Calculated properties

| Formula | System | Theory | Remark | E_onset(with defect) − E_onset(without defect) for the same atom's O K-edge absorption [eV] | E_centroid(with defect) − E_centroid(without defect) for the same atom's O K-edge absorption [eV] |
|---|---|---|---|---|---|
| InGaZnO₄ in a low-density amorphous state at 4.75 g/cm³ | O atom (neighbours Zn at 1.99 Å (which has 3 O), Zn at 2.05 Å (3 O), In at 2.16 Å (5 O), In at 2.17 Å (5 O); 2.8 Å from the defect) at an O vacancy (charge 0; the missing O was bonded to 1 In and 3 Zn; nearest metals Zn at 1.6 Å, In at 1.6 Å, Zn at 2.3 Å, Zn at 3.0 Å and Zn at 3.1 Å) | r²SCAN with a full core hole | such values missed their lab check; a learned potential made the glass; includes a lasting rearrangement of the glass | 0.25 | 0.16 |